r2SCAN predicts that interstitial F in amorphous In-Ga-Zn oxide (In:Ga:Zn = 3:1:2) (charge -1, as a fluoride ion, with F bonded to Zn at 2.06 Å, In at 2.11 Å) (remark: a learned potential made the glass) has a highest harmonic vibrational frequency of the defect atoms (host fixed) of 367 cm^-1 and a net Bader charge of that fluorine atom of -0.79 e.

r2SCAN gives the Cl_O defect in a-Ga-Zn-O (Ga/Zn = 5/1) (charge -1, as a chloride ion, with two electrons trapped near it, with Cl bonded to Ga at 2.40 Å, Ga at 2.47 Å) (remark: a learned potential made the glass) a highest harmonic vibrational frequency of the defect atoms (host fixed) of 269 cm^-1 and a net Bader charge of that chlorine atom of -0.67 e.

r2SCAN predicts that one added water molecule (whole or as two hydroxyls) in amorphous In-Ga oxide (In:Ga = 1:2) (charge 0, as two hydroxyls, with O bonded to Ga at 1.85 Å, Ga at 2.02 Å, and O bonded to Ga at 1.84 Å, Ga at 1.87 Å) (remark: a learned potential made the glass) has a highest harmonic vibrational frequency of the defect atoms (host fixed) of 3238 cm^-1 and an avg. Bader charge per atom of that O of -1.31 e.

r2SCAN gives the F_O defect in a-In-Zn-O (In/Zn = 2/1) (+1 charge state, F as fluoride coordinated to three In atoms at 2.09, 2.18 and 2.41 Å) (remark: a learned potential made the glass) a highest harmonic vibrational frequency of the defect atoms (host fixed) of 496 cm^-1 and a net Bader charge of that fluorine atom of -0.81 e.

r2SCAN predicts that Cl on O's site in amorphous In-Ga oxide (In:Ga = 1:5) (charge -1, as a chloride ion, with two electrons trapped near it, with Cl bonded to Ga at 2.37 Å, Ga at 2.39 Å, Ga at 2.47 Å) (remark: a learned potential made the glass; in a larger cell the conduction band may take its electrons) has a highest harmonic vibrational frequency of the defect atoms (host fixed) of 314 cm^-1 and a net Bader charge of that chlorine atom of -0.66 e.

r2SCAN predicts that substitutional F at the O site in low-density amorphous InGaZnO$_{4}$ (ρ = 4.75 g/cm³) (q = +1, fluoride, d(F–Ga) = 1.91 Å, d(F–In) = 2.21 Å) (remark: a learned potential made the glass) has a highest harmonic vibrational frequency of the defect atoms (host fixed) of 399 cm^-1 and a net Bader charge of that fluorine atom of -0.78 e.

r2SCAN gives the F_O defect in a-Ga-Zn-O (Ga/Zn = 1/2) (net charge +1, threefold-coordinated fluoride, F–Ga distance 1.88 Å, F–Zn distances 2.09 and 2.39 Å) (remark: a learned potential made the glass) a highest harmonic vibrational frequency of the defect atoms (host fixed) of 430 cm^-1 and a net Bader charge of that fluorine atom of -0.79 e.

r2SCAN gives one Cl atom replacing one O atom in amorphous In-Ga-Zn oxide (In:Ga:Zn atomic ratio 4:2:3) (charge +1, as a chloride ion, with Cl bonded to In at 2.54 Å, In at 2.56 Å, In at 2.57 Å) (remark: a learned potential made the glass) a highest harmonic vibrational frequency of the defect atoms (host fixed) of 280 cm^-1 and a net Bader charge of that chlorine atom of -0.64 e.

r2SCAN predicts that one F atom replacing one O atom in amorphous In-Ga-Zn oxide (In:Ga:Zn atomic ratio 10:1:1) (+1 charge state, F as fluoride coordinated to three In atoms at 2.19, 2.30 and 2.58 Å) (remark: a learned potential made the glass) has a highest harmonic vibrational frequency of the defect atoms (host fixed) of 339 cm^-1 and a net Bader charge of that fluorine atom of -0.81 e.

r2SCAN predicts that the F_O defect in a-In-Zn-O (In/Zn = 5/1) (charge -1, as a fluoride ion, with two electrons trapped near it, with F bonded to In at 2.19 Å, In at 2.20 Å) (remark: a learned potential made the glass; in a larger cell the conduction band may take its electrons) has a highest harmonic vibrational frequency of the defect atoms (host fixed) of 361 cm^-1 and a net Bader charge of that fluorine atom of -0.82 e.

r2SCAN predicts that the O-site N dopant in a-Ga$_{2}$O$_{3}$ (charge -1, as a nitride ion, with N bonded to Ga at 1.82 Å, Ga at 1.83 Å, Ga at 1.89 Å) (remark: a learned potential made the glass) has a highest harmonic vibrational frequency of the defect atoms (host fixed) of 883 cm^-1 and a net Bader charge of that nitrogen atom of -1.63 e.

r2SCAN predicts that one F atom replacing one O atom in amorphous In-Ga-Zn oxide (In:Ga:Zn atomic ratio 1:1:2) (charge +1, as a fluoride ion, with F bonded to Zn at 2.05 Å, Zn at 2.06 Å, In at 2.29 Å) (remark: a learned potential made the glass) has a highest harmonic vibrational frequency of the defect atoms (host fixed) of 319 cm^-1 and a net Bader charge of that fluorine atom of -0.78 e.

r2SCAN gives O interstitial in amorphous In-Ga-Zn-O (In:Ga:Zn = 2:1:3) (charge -2, as an oxide ion, with O bonded to Ga at 1.93 Å, Zn at 2.01 Å, Ga at 2.09 Å, In at 2.20 Å) (remark: a learned potential made the glass) a highest harmonic vibrational frequency of the defect atoms (host fixed) of 548 cm^-1 and a net Bader charge of that oxygen atom of -1.32 e.

r2SCAN predicts that the N_O defect in a-In-Ga-O (In/Ga = 2/1) (charge -1, as a nitride ion, with N bonded to Ga at 1.89 Å, Ga at 1.92 Å, Ga at 1.95 Å, In at 2.24 Å) (remark: a learned potential made the glass) has a highest harmonic vibrational frequency of the defect atoms (host fixed) of 726 cm^-1 and a net Bader charge of that nitrogen atom of -1.61 e.

r2SCAN predicts that the O-site N dopant in a-In$_{2}$O$_{3}$ (charge -1, as a nitride ion, with N bonded to In at 2.13 Å, In at 2.15 Å, In at 2.15 Å, In at 2.35 Å) (remark: a learned potential made the glass) has a highest harmonic vibrational frequency of the defect atoms (host fixed) of 603 cm^-1 and a net Bader charge of that nitrogen atom of -1.53 e.

r2SCAN gives the N_O defect in a-In-Zn-O (In/Zn = 1/1) (net defect charge -1, nitrogen as nitride, bound to zinc at 2.02 Å and to three indium atoms at 2.10, 2.14 and 2.17 Å) (remark: a learned potential made the glass) a highest harmonic vibrational frequency of the defect atoms (host fixed) of 643 cm^-1 and a net Bader charge of that nitrogen atom of -1.51 e.

r2SCAN gives the F_O defect in a-Ga-Zn-O (Ga/Zn = 1/1) (charge -1, as a fluoride ion, with two electrons trapped near it, with F bonded to Ga at 1.85 Å, Zn at 2.07 Å, Zn at 2.48 Å) (remark: a learned potential made the glass; in a larger cell the conduction band may take its electrons) a highest harmonic vibrational frequency of the defect atoms (host fixed) of 474 cm^-1 and a net Bader charge of that fluorine atom of -0.78 e.

r2SCAN gives F on O's site in amorphous In-Ga-Zn oxide (In:Ga:Zn = 2:2:1) (charge -1, as a fluoride ion, with two electrons trapped near it, with F bonded to In at 2.08 Å, Ga at 2.13 Å, In at 2.22 Å) (remark: a learned potential made the glass) a highest harmonic vibrational frequency of the defect atoms (host fixed) of 480 cm^-1 and a net Bader charge of that fluorine atom of -0.79 e.

r2SCAN gives one Cl atom replacing one O atom in amorphous In-Ga-Zn oxide (In:Ga:Zn atomic ratio 3:2:1) (charge -1, as a chloride ion, with two electrons trapped near it, with Cl bonded to Zn at 2.34 Å, In at 2.59 Å, In at 2.91 Å) (remark: a learned potential made the glass; in a larger cell the conduction band may take its electrons) a highest harmonic vibrational frequency of the defect atoms (host fixed) of 257 cm^-1 and a net Bader charge of that chlorine atom of -0.66 e.

r2SCAN gives Cl interstitial in amorphous In-Ga-O (In:Ga = 3:1) (charge -1, as a chloride ion, with Cl bonded to In at 2.56 Å, In at 2.63 Å) (remark: a learned potential made the glass) a highest harmonic vibrational frequency of the defect atoms (host fixed) of 273 cm^-1 and a net Bader charge of that chlorine atom of -0.68 e.

r2SCAN predicts that one added water molecule (whole or as two hydroxyls) in amorphous In-Ga-Zn oxide (In:Ga:Zn = 2:3:1) (charge 0, as a whole molecule, with O bonded to In at 2.26 Å) (remark: a learned potential made the glass) has a highest harmonic vibrational frequency of the defect atoms (host fixed) of 3278 cm^-1 and a net Bader charge of that oxygen atom of -1.29 e.

r2SCAN predicts that F interstitial in amorphous In-Ga-Zn-O (In:Ga:Zn = 3:1:1) (-1 charge state, F as fluoride coordinated to three In atoms at 2.16, 2.25 and 2.49 Å) (remark: a learned potential made the glass) has a highest harmonic vibrational frequency of the defect atoms (host fixed) of 422 cm^-1 and a net Bader charge of that fluorine atom of -0.81 e.

r2SCAN predicts that a water interstitial (H2O or 2 OH) in amorphous In-Ga-Zn oxide of atomic ratio In:Ga:Zn = 5:1:6 (charge 0, as two hydroxyls, with O bonded to In at 2.18 Å, In at 2.29 Å, In at 2.34 Å, and O bonded to Zn at 1.98 Å, In at 2.18 Å) (remark: a learned potential made the glass) has a highest harmonic vibrational frequency of the defect atoms (host fixed) of 3660 cm^-1 and an avg. Bader charge per atom of that O of -1.25 e.

r2SCAN predicts that the F_O defect in a-Ga-Zn-O (Ga/Zn = 2/1) (charge -1, as a fluoride ion, with two electrons trapped near it, with F bonded to Ga at 1.84 Å, Zn at 2.11 Å) (remark: a learned potential made the glass) has a highest harmonic vibrational frequency of the defect atoms (host fixed) of 487 cm^-1 and a net Bader charge of that fluorine atom of -0.79 e.